Simulation summary

We ran MACE-MPA-0 (machine-learned potential) on BaSbO3 (R3) (in the unit cell of BaBiO3) and found that its min. optical phonon freq. at Γ (imag. as negative) is -122.4 cm-1.